PBEsol gives Cs<sub>2</sub>SnHgBr<sub>6</sub> (R-3) (+2.4% (0001) biaxial strain) an atomic volume of 36 Å³ per atom.
PBEsol gives MgNaAgSnS<sub>4</sub> (I-4) ([001] axis strained uniaxially by +1.6%) an atomic volume of 24 Å³ per atom.
r2SCAN predicts that CdZn<sub>2</sub>In<sub>2</sub>O<sub>6</sub> (R3m) (under 10 GPa) has an atomic volume of 13 Å³ per atom.
HISS gives V<sub>3</sub>In (P4/mmm) an atomic volume of 15 Å³ per atom.
HSE06 predicts that Ta<sub>2</sub>Ge (I4/mcm) has an atomic volume of 17 Å³ per atom.
PET-MAD-S 1.6 (machine-learned potential) gives ordered Ta<sub>2.5</sub>Nb<sub>1.5</sub>Al<sub>0.5</sub>Ga<sub>0.5</sub>Ge (P1) an atomic volume of 17 Å³ per atom.
HSEsol+SOC predicts that AgPt (P4/nmm) (4 + 4 superlattice) has an atomic volume of 16 Å³ per atom.
MS0 gives TaVWRu (P4mm) (-1.5% uniaxial strain along [110]) an atomic volume of 15 Å³ per atom.
LDA gives cadmium silicon diphosphide chalcopyrite an atomic volume of 21 Å³ per atom.
r2SCAN gives Cs<sub>2</sub>FeCdC<sub>6</sub>N<sub>6</sub> (Fm-3m) (under 2 GPa) an atomic volume of 19 Å³ per atom.
TM gives Cs<sub>2</sub>PbSe<sub>2</sub>O<sub>8</sub> (R-3m) an atomic volume of 18 Å³ per atom.
r2SCAN predicts that CsKTe (F-43m) has an atomic volume of 54 Å³ per atom.